Simulation summary

Pb2CuS3 [Immm] was studied in HSE06, where its computed band gap equals 0.00 eV.